First-principles data

Calculations on orthorhombic Cs₂K₄IBr₅ [Cmmm, No. 65] with hybrid DFT (HSE06) yield a calculated bandgap energy of 4.84 eV. Calculations on a (112̄0)-oriented rhombohedral LaFe surface [R3̄m, No. 166] (d_slab = 3.9 Å) with hybrid DFT (HSE06) yield a calculated bandgap energy of 0.00 eV. With hybrid DFT (HSE06), we obtain for a (100)-oriented tetragonal Sc₄CNO₂ surface [I4/mmm, No. 139] (d_slab = 9.0 Å) a calculated bandgap energy of 0.00 eV. Calculations on monoclinic Ti₆P₂O [C2/m, No. 12] with hybrid DFT (HSE06) yield a calculated bandgap energy of 0.00 eV.